First-principles data

compound & space group & system & functional & theoretical energy band gap [eV] & lab value \\
\hline
lonsdaleite silicon & - & - & SCAN & 0.67 & optical gap = 1.2 eV (4H, single crystal) \\
RbSnBr3 & Pm-3m & - & GW (G0W0 from PBEsol) & 1.21 & - \\
Ga$_3$AsSb$_2$ & P3m1 & - & HSE & 0.00 & - \\
TiZrBr$_2$ & - & atomically thin sheet, two layers, parallel, Br over a hollow & DFT-LDA & 0.00 & - \\
WO3 & Pm-3m & - & revPBE & 0.65 & WO3 (P21/c): band gap = 2.8 eV (approximate) \\
SnZrSe$_4$ & P2/m & - & HSE03 & 0.00 & - \\
SiSSe & - & atomically thin sheet, two layers, parallel, Se over Se & LDA+SOC & 0.27 & - \\
WS$_2$ (tungsten disulfide) & - & atomically thin sheet, two layers, turned 180°, S over S & HSE & 2.27 & - \\